Calculated properties

gas-phase dissociative ionization e⁻ + SiMe2(NHSiMe3) → SiMe(NHSiMe3) + CH3⁺ + 2 e⁻ by PBE0-D3(BJ)//ωB97X-D3(BJ) (remark: not checked against measurements) → thermochemical threshold at 0 K 12.27 eV
free-standing (111) slab of polar orthorhombic (Pca21) HfO$_{2}$ with 5 cation layers, top and bottom surfaces each with 3 adsorbed H$_{2}$O per 45 Å² cell, polar direction c by r2SCAN+rVV10 (remark: the same calculation in HSE06 missed its lab check; sensitive to the arrangement of H; the k-mesh can miss a band edge) → IP (bulk VBM, P⁺ surface) 5.52 eV, ionisation energy from the bulk band edge (polarisation's negative face) 7.61 eV
SiOCH, modeled as methylated amorphous SiO$_{2}$ with 2.8 Si-CH$_{3}$ and 1.4 OH per nm², reaction O-[C4H12NSi]* + Ru(dmpd)2 → O-Ru(dmpd)* + [C4H12NSi]dmpd (Ru(dmpd)2 = bis(2,4-dimethylpentadienyl)ruthenium) at a full inhibitor layer of bis(dimethylamino)dimethylsilane (bound by SiMe2(NMe2)2 + H* → SiC4H12N* + C2H7N; 0.7 per nm²), lateral cell area 1.45 nm², under 10 Pa of gas by transition-state theory on optB88-vdW//r2SCAN+rVV10 (remark: not checked against measurements; from a constrained structure, not a true saddle; one patch of a glass that a learned potential made; the final products' energy is unknown; the slab may have a lower form; with estimated vibrations) → log₁₀ of the net reaction rate per surface site (s⁻¹) at 150 °C, side reactions ignored -45.3, log₁₀ of the net reaction rate per surface site (s⁻¹) at 250 °C, side reactions ignored -36.8, log₁₀ of the net reaction rate per surface site (s⁻¹) at 350 °C, side reactions ignored -31.0
diamond cubic silicon [Fd$\bar{3}$m], Sb–vacancy pair (Sb$_{\mathrm{Si}}$–v$_{\mathrm{Si}}$), spin-polarized, total moment 0 μB at charge state +1 and 1 μB at charge state 0 by DD-r2SCAN (remark: the spin is unsure) → offset ΔQ of the potential energy curve minima for charge states +1 and 0 1.51 amu^½ Å, maximum atomic displacement between charge states +1 and 0 0.16 Å
otherwise clean GaN(10-10), band of the Ga-H stretch of GaH bonded to three N (one mode per cell) at the reacting site before the step H* + H* → H2(g) (at two bonded surface atoms (Ga-H and N-H)), 1.3 nm² surface cell by DFT-PBEsol (remark: not checked against measurements) → IR intensity per cell with the field normal to the surface 45 km/mol
reaction Ru(dmbd)* + O* → Ru(CH3C(CH2)C(CH2)CH2)* + OH* on Ru(10-15), dmbd: 2,3-dimethylbutadiene by harmonic transition-state theory on optB88-vdW//rev-vdW-DF2 (remark: the same calculation in rev-vdW-DF2 missed its lab check on barriers) → log10 of the forward rate constant in site⁻¹ s⁻¹ at 200 °C and unit coverages -2.2, log10 of the forward rate constant in site⁻¹ s⁻¹ at 300 °C and unit coverages 0.4, log10 of the forward rate constant in site⁻¹ s⁻¹ at 400 °C and unit coverages 2.2, base-10 logarithm of the per-site reverse rate constant in s⁻¹ at 300 °C and unit coverages -1.0
B-niobia [C2/c], Al in an interstitial position, best-case growth conditions for incorporation, μ_Al = -3.64 eV with the elemental standard state as zero by r2SCAN with HSE06 band edges + a polaron self-interaction correction (remark: a lower state may be missing; not checked against measurements) → defect formation energy of the +2 charge state for E$_{F}$ at the valence band edge -5.90 eV
vacant O site with F introduced at the defect near the boundary between Si$_{4}$O$_{5}$N$_{2}$ and (001)-oriented Si, 0.3 Å into the a-Si$_{4}$O$_{5}$N$_{2}$ from interface 1 by DFT-HSE06 (remark: one site in one model; its depth differs with its charge) → net spin magnetic moment in charge state +1 0.00 Bohr magnetons, nearest-neighbor distance of the F atom, to Si, charge state +1 1.667 Å, net atomic charge on the F atom from IAO population analysis, charge state +1 -0.48 e
low-density a-InGaZnO$_{4}$ (ρ = 4.75 g/cm³), O atom (of those within 4 Å) whose 1s level changes most at an O vacancy (charge 0) by r2SCAN with a full core hole (remark: such values missed their lab check; a learned potential made the glass; some sites aren't minima in HSE06; some sites include a lasting rearrangement of the glass) → ⟨ΔE$_{centroid}$⟩ (O K-edge XAS, same atom with defect minus without, mean over 15 sites) 0.03 eV, ΔE$_{centroid}$ (O K-edge XAS, same atom with defect minus without, min over 15 sites) -0.26 eV, maximum signed shift among 15 sites of the O K-edge NEXAFS centroid from that of the same atom in the defect-free cell 0.40 eV, 1σ scatter of the O K-edge XAS center-of-gravity shift over 15 sites 0.18 eV, defect-induced shift of the O K-edge XANES centroid for the same atom (mean of the 3 sites with 2 In + 1 Ga coordination) 0.09 eV, shift of the centroid of the O K-edge absorption (relative to the same atom without the defect, mean over the 4 sites where it's bonded to 1 In, 1 Ga and 1 Zn) -0.10 eV
a-Al$_{2}$O$_{3}$ slab with 7.2 surface OH per nm², reaction MoCl5 → MoCl4* + Cl* at a full inhibitor layer of methanethiol (bound by MeSH + OH* → CH3S* + H2O; 4.5 per nm²), lateral cell area 1.11 nm², under 10 Pa of gas by transition-state theory on optB88-vdW//r2SCAN+rVV10 (remark: not checked against measurements; from a constrained structure, not a true saddle; one patch of a glass that a learned potential made; the slab has a lower form; with estimated vibrations) → log10 of the first-order rate constant for reaction of the adsorbed species, in s⁻¹, at 400 °C -3.2
gas-phase reaction GeMe3(NEt2) → GeMe3 + NEt2 by a collision-limit estimate on PBE0-D3(BJ) (remark: not checked against measurements) → log₁₀ of the upper-bound high-pressure-limit rate coefficient in s⁻¹ at 200 °C -12.8, log₁₀ of the upper-bound high-pressure-limit rate coefficient in s⁻¹ at 300 °C -7.2, log₁₀ of the upper-bound high-pressure-limit rate coefficient in s⁻¹ at 400 °C -3.2
homolytic cleavage of the Mo–Br bond in gaseous MoBr by B2GP-PLYP-D3(BJ)//ωB97X-D3(BJ) (remark: not checked against measurements; includes a large, rough spin-orbit shift) → ΔE$_{diss}$(0 K) 3.32 eV
gaseous TaBr5 in the saturated vapor over solid Ta2Br10, molecular solid crystallizing in C2/m, primitive cell containing 3 formula units by rev-vdW-DF2 (remark: this method missed its lab check on differences between like compounds; melting and decomposition are ignored; this functional's sublimation energies depend on the pseudopotentials) → vapour-phase mole fraction at the temperature where the vapour pressure reaches 1 Torr 1
water-solvated dianion C$_{2}$H$_{2}$O$_{3}$²⁻, singlet; ligand, in any protonation state: glycolate by B3LYP-D4/C-PCM with no outer waters → max. harmonic vib. freq. 2829 cm-1
Al [Fm-3m], Ru-O pair (Ru on Al's site and interstitial O), 108-site supercell, 4.35 Å apart, sharing 1 host neighbour, O beside 4 Al by DFT-r2SCAN → excess relaxation volume of the pair over the two separated defects combined 0.4 Å3, largest displacement among the host lattice atoms 0.17 Å, Ru Bader charge -3.30 e, closest Ru-Al contact 2.68 Å, offset Δr(Ru) from the lattice site 0.03 Å, O Bader charge -1.86 e
Mo_4/1T-SnS$_{2}$ (monolayer), prior to any reaction with the substrate by r2SCAN+rVV10 (remark: this method missed its lab check; rests on an intact structure that is metastable against reacting with the surface; the flat form isn't level) → energy of the heaped or upright form less the flat-lying form -1.39 eV